1. Pd$_{4}$SbAs (Cmc2$_{1}$): r2SCAN states at Fermi level with spin-orbit coupling 0.27 per eV per atom
2. RbHgZnF$_{6}$ (C2/m): r2SCAN states at Fermi level with spin-orbit coupling 0.28 per eV per atom
3. Sn$_{3}$P$_{4}$ (C2/m): r2SCAN states at Fermi level with spin-orbit coupling 0.27 per eV per atom
4. CaAu$_{3}$Sb (P2$_{1}$/c): r2SCAN states at Fermi level with spin-orbit coupling 0.34 per eV per atom
5. Na$_{3}$Tl$_{2}$NbSe$_{6}$ (C2/m): r2SCAN+rVV10 states at Fermi level with spin-orbit coupling 0.14 per eV per atom
6. Sr$_{2}$Pt$_{4}$AuGe$_{3}$ (P$\bar{4}$m2): r2SCAN states at Fermi level with spin-orbit coupling 0.46 per eV per atom
7. HfTiRu (Amm2): r2SCAN states at Fermi level with spin-orbit coupling 0.70 per eV per atom, cohesive energy with spin-orbit coupling 6.13 eV/atom
8. SrLa$_{2}$SnN (P4/mmm): r2SCAN+rVV10 states at Fermi level with spin-orbit coupling 0.44 per eV per atom